Simulation summary

## Mo self-adatom on the (111) face of BCC Mo, non-reconstructed surface
RPBE + transition-state theory with r²SCAN vibrations results
remark: the same calculation in r2SCAN missed its lab check; this ideal face wouldn't be stable in equilibrium
log10 of the defect diffusivity in cm²/s at 300 °C: -18.0

## Al adatom on Al/Y-terminated D019 Al3Y(10-10), bulk-terminated, minimum-surface-energy termination
RPBE + transition-state theory with r²SCAN vibrations results
remark: the same calculation in r2SCAN missed its lab check on pure metals' adatoms
log10 D of the defect itself, not weighted by its concentration, in cm²/s at 300 °C along [001]: -12.5
log10 of the mass-transfer surface diffusivity δ_s·D_s in cm^3/s along [001] at 100 °C, stoichiometric composition: -28.6
log10 of the mass-transfer surface diffusivity δ_s·D_s in cm^3/s along [001] at 300 °C, stoichiometric composition: -22.1
log10 of the mass-transfer surface diffusivity δ_s·D_s in cm^3/s along [001] at 400 °C, stoichiometric composition: -20.2

## ruthenium silicide (Ru2Si) [Pnma], missing Si atom (VSi)
r²SCAN + transition-state theory with r²SCAN vibrations results
remark: this method missed its lab check on diffusion in compounds; its lowest form is Ru vacancy plus Ru on Si's site
log10 D_d ∥ b (defect diffusivity in cm²/s, T = 300 °C): -19.0

## the Cu adatom on Al/Cu-terminated C2/m CuAl(20-1), ideal cut, cell with β = 125°
r²SCAN + transition-state theory with r²SCAN vibrations results
remark: this method missed its lab check on pure metals' adatoms; a lower path may exist; a lower form of the defect may exist; another, rearranged cut of this plane is lower; this ideal face wouldn't be stable in equilibrium
log10 of the defect diffusivity perpendicular to [0-10] in cm²/s at 300 °C: -14.2
log10 [δ_sD_s (cm³/s)] across [0-10], 100 °C, stoichiometric compound: -31.9
log10 [δ_sD_s (cm³/s)] across [0-10], 300 °C, stoichiometric compound: -24.0
log10 [δ_sD_s (cm³/s)] across [0-10], 400 °C, stoichiometric compound: -21.8

## palladium vacancy on the palladium-terminated (11-20) face of Pd2Si in the Fe2P structure, bulk-terminated, minimum-surface-energy termination
r²SCAN + transition-state theory with r²SCAN vibrations results
remark: this method missed its lab check on pure metals' adatoms; the vibrations may not be converged with the k-points; this ideal face wouldn't be stable in equilibrium; the crystal distorts easily, so it may depend on the cell; may be far off, as the crystal is nearly unstable
log10 D of the defect itself, not weighted by its concentration, in cm²/s at 300 °C along [001]: -13.8

## titanium silicide (TiSi) [Pnma], missing Si atom (VSi)
PBEsol + transition-state theory with r²SCAN vibrations results
remark: the same calculation in r2SCAN missed its lab check on diffusion in compounds
log10 D_d ∥ b (defect diffusivity in cm²/s, T = 300 °C): -8.5

## molybdenum silicide (Mo5Si3) [I4/mcm], Mo self-interstitial (Mo_i)
PBEsol + transition-state theory with r²SCAN vibrations results
remark: the same calculation in r2SCAN missed its lab check on diffusion in compounds; its lowest form is Mo on Si's site plus Si interstitial
log10 of the defect diffusion coefficient along the c axis in cm²/s at 300 °C: -14.5

## tungsten silicide (W5Si3) [I4/mcm], missing W atom (VW)
RPBE + transition-state theory with r²SCAN vibrations results
remark: the same calculation in r2SCAN missed its lab check on diffusion in compounds
log10 D_defect (cm²/s) at 300 °C, in-plane (⊥ c): -36.7